Simulation summary

methylated amorphous SiO₂ with 2.8 × 10¹⁴ Si-CH₃/cm² and 1.4 × 10¹⁴ OH/cm² (SiOCH model), RuO4 adsorbed on a full inhibitor layer of acetic acid (bound by AcOH + OH* → C2H3O2* + H2O; 0.7 per nm²), cell footprint 1.45 nm² / rev-vdW-DF2//r²SCAN+rVV10 (remark: not checked against measurements; one patch of a glass that a learned potential made; the slab may have a lower form) / energy change on adsorption of the intact molecule (negative if bound) -0.46 eV
Ru (0001), bare, bis(ethylcyclopentadienyl)ruthenium adsorbed on a full inhibitor layer of acetic acid (bound by AcOH → C2H3O2* + ½ H2; 7.6 per nm²), cell footprint 1.57 nm² / r²SCAN+rVV10 (remark: not checked against measurements) / energy change on adsorption of the intact molecule (negative if bound) -0.53 eV
W (110), bare, tetrakis(dimethylamido)hafnium adsorbed on a full inhibitor layer of ethanethiol (bound by EtSH → C2H5S* + ½ H2; 6.1 per nm²), less one molecule per cell,, cell footprint 1.48 nm² / optB88-vdW//r²SCAN+rVV10 (remark: not checked against measurements) / energy change on adsorption of the intact molecule (negative if bound) -0.71 eV